Crystal	Space group	System	Theory	Remark	Result
low-density a-InGaZnO$_{4}$ model with ρ = 5.53 g·cm⁻³	-	O atom (bonded to 2 In and 1 Ga; 2.78 Å from the defect) at interstitial H (charge -1; as H on metal; nearest metals In at 1.9 Å, In at 2.0 Å, In at 3.6 Å, In at 3.7 Å and In at 3.7 Å)	LAK on r²SCAN geometries	such values missed their lab check; a learned potential made the glass; usually not the lowest form at this charge	quadrupole coupling C_Q of ¹⁷O 5.07 MHz
zinc-blende GaAs	F-43m	B on Ga's site next to interstitial H, in its lowest form at each charge	r²SCAN	-	lowest principal value of the elastic dipole (positive if it expands the crystal) (charge -1, Fermi level at the valence band top) -8.7 eV; middle principal value of the elastic dipole (positive if it expands the crystal) (charge -1, Fermi level at the valence band top) -8.7 eV; highest principal value of the elastic dipole (positive if it expands the crystal) (charge -1, Fermi level at the valence band top) 0.9 eV
amorphous In-Zn oxide (In:Zn = 1:1)	-	In atom (with a share of the trapped electrons; neighbours O at 2.13, 2.18, 2.18 and 2.45 Å; nearest metal In at 2.80 Å; 5.24 Å from the defect) at interstitial H (charge -1; as a hydroxyl; nearest metals In at 2.6 Å, In at 2.6 Å, Zn at 2.7 Å, In at 2.7 Å and Zn at 2.7 Å)	r²SCAN	not checked against measurements; a learned potential made the glass; the structure isn't a minimum in HSE06; it may ionize in a larger cell; metals trap two of the electrons, and in HSE06 such forms are almost never as stable as charge +1; includes a lasting rearrangement of the glass; without the cell's charged background, about 0.2 eV higher per unit of positive charge; with the core hole its sign may differ	initial-state In 1s binding-energy shift (relative to its element's mean in the defect-free film) 0.17 eV; initial-state In 1s binding-energy shift (relative to the same atom without the defect) -0.21 eV
SiO$_{2}$ glass with six Si atoms per OH group (represented by Si$_{36}$O$_{75}$H$_{6}$)	-	one HF molecule, single-cell bottleneck in a ring containing 9 silicon and 9 oxygen atoms, center-to-nearest-atom distance 2.63 Å in the pristine glass, closest approach 1.72 Å between H and O	rev-vdW-DF2 on r²SCAN+rVV10 geometries	not checked against measurements; the glass is a bond-switching model; a lower path may be missing	barrier to permeation (highest point of the easiest path through the glass, relative to the free gas) -0.23 eV; barrier to diffusion (highest point of the easiest path through the glass, relative to the lowest site) 0.41 eV
α-AlF3(11-20)	-	reaction Al* + 3 F* + 3 H2(g) → Al vacancy + AlH3(g) + 3 HF(g) at a top Al atom (originally bonded to 5 F), 1.39 nm² cell	HSE06-D3(BJ)//r²SCAN+rVV10	r2SCAN+rVV10 missed its lab check on which materials etch	overall reaction energy per atom removed 8.72 eV
gaseous InCl2Br	-	name: bromodichloroindium	ωB97X-D3(BJ)	-	In-Cl distance (center to ligand) 2.286 Å; In-Br distance 2.411 Å; Br-In-Cl angle 121 degrees; Cl-In-Cl angle 119 degrees
H-terminated Si$_{0.5}$Ge$_{0.5}$(100)-(2×1) with one H per dimer atom	-	reaction Si-H* + SiH2Cl2 → Si-SiH2Cl* + HCl (ligand exchange on a hydrogen-ended surface), slab model with a 1.22 nm² lateral cell	transition-state theory on ωB97M-V//r²SCAN+rVV10	not checked against measurements; one random arrangement of the alloy	log10 of the rate constant of crossing the barrier in s⁻¹ (from the adsorbed state, 300 °C) -5.2; log10 of the rate constant of crossing the barrier in s⁻¹ (from the adsorbed state, 400 °C) -2.5
the reaction CHCHC* → CHC* + CH* on Rh(111) precovered with 4.0 N per nm²	-	1.01 nm² cell	optB88-vdW//rev-vdW-DF2	the same calculation in rev-vdW-DF2 missed its lab check on clean surfaces' barriers	activation barrier from the adsorbed reactant 1.25 eV; reverse activation barrier from the separately adsorbed products 0.96 eV; energy of the transition state less that on the clean surface, both relative to the gas 0.45 eV
initially bare monoclinic ZrO2(-111), after replacing 1.5 O per nm² by S	-	1.33 nm² cell	r²SCAN+rVV10	-	shift of the vacuum level from the unmodified surface (against the potential deep in the slab) 0.51 eV
Mo adatom on Ti(0001)	-	non-reacted adsorption configuration	r²SCAN+rVV10	this method missed its lab check; the slab's magnetism may be an artefact	binding energy against the free atom (positive if bound) 4.05 eV
an extra La atom in amorphous LaAlO3	-	charge +3, Fermi level at mid-gap, mean over cells' lowest sites	DD-PBE0 on r²SCAN geometries	not checked against measurements; a learned potential made the glass	solution energy (against a free La atom) -8.49 eV
MgCp2 adsorbed on bare Cu(111)	-	associative (non-dissociative) adsorption at 1.14 nm⁻²	vdW-DF2	the same calculation in r2SCAN+rVV10 missed its lab check; partly dissociated, with a bond stretched by over 18%; at best metastable, as a reacted form is lower in r2SCAN+rVV10	adsorption energy (negative if bound) -0.26 eV
gas-phase reaction LaCp2(NH2) → LaCp2 + NH2	-	-	a collision-limit estimate on ωB97M(2)//PBE0-D3(BJ)	not checked against measurements	log10 of an upper bound on the high-pressure rate constant in s⁻¹ (200 °C) -27.1; log10 of an upper bound on the high-pressure rate constant in s⁻¹ (300 °C) -19.5; log10 of an upper bound on the high-pressure rate constant in s⁻¹ (400 °C) -14.1
surface reaction MoO$_{2}$Cl$_{2}$_ads → MoOCl$_{2}$_ads + O_ads on Mo(110) with 10.7 × 10¹⁴ cm⁻² of preadsorbed H	-	slab area 1.12 × 10⁻¹⁴ cm² per cell	harmonic transition-state theory on rev-vdW-DF2	this method missed its lab check on clean surfaces' barriers; the layer rearranges into a higher form than its reference, and a lower one may exist; may be too fast, as any rise to the separated fragments isn't counted	log10 of the reaction probability per collision from the gas (300 °C, if the layer doesn't block it) 0.0
reactant-side complex on the gas-phase potential energy surface for MoOCl$_{4}$ + Si(O)(OSiH$_{3}$)$_{2}$ → MoO(OSiCl(OSiH$_{3}$)$_{2}$)Cl$_{3}$	-	singlet; second reactant: a molecular model of a silanone, which is an Si=O; surface modeled: silica	r²SCAN-D4//ωB97X-D3(BJ)	not checked against measurements	enthalpy at 298 K relative to the separated reactants -67.4 kJ/mol
gas-phase reaction AlH2(EtCp) → AlH + cyclo[C(CH2CH3)CHCH2CHCH]	-	-	PBE0-D3(BJ)	the same calculation in ωB97M-V missed its lab check on main-group barriers; the saddle lies below the separated products; a bond opens before this saddle, over an unknown barrier	activation enthalpy at 298 K (one step) 189.7 kJ/mol; activation entropy at 298 K and 1 bar (one step) -8 J/(mol K)